Computed values

Sr2Cu2CdO2Se2 (I4/mmm, #139) by GAM -> enthalpy of formation -1.01 eV atom⁻¹
LaAgC (P4/nmm, #129) by PBEsol -> enthalpy of formation 0.50 eV atom⁻¹
GeCSi6 (Cmm2, #35) by PBEsol -> enthalpy of formation 0.28 eV atom⁻¹
LiCuS (Cmcm, #63) by PBEsol -> enthalpy of formation -0.73 eV atom⁻¹
NaGaS2 (I-42d) by HSE06 -> enthalpy of formation -1.07 eV atom⁻¹
Ru2RhAgAl6 (Amm2, #38) by PET-OMat-S (machine-learned potential) -> enthalpy of formation -0.57 eV atom⁻¹
TaRhCo4 (F-43m) by MACE-MPA-0 (machine-learned potential) -> enthalpy of formation -0.18 eV atom⁻¹
SrPbHgO2Cl2 (Cm) by PBEsol -> enthalpy of formation -1.60 eV atom⁻¹
Cd3S2Se (R3m, #160) by N12 -> enthalpy of formation -0.54 eV atom⁻¹
copper silver sulfide (Cmcm, #63) by WC (remark: doubtful: it includes the strain energy of another functional's geometry) -> enthalpy of formation -0.10 eV atom⁻¹
Ag2HgSiSSe3 (Cm) by r2SCAN-L -> enthalpy of formation -0.30 eV atom⁻¹
Ti3Co2PtSi3 (Cm) by PBEsol -> enthalpy of formation -0.53 eV atom⁻¹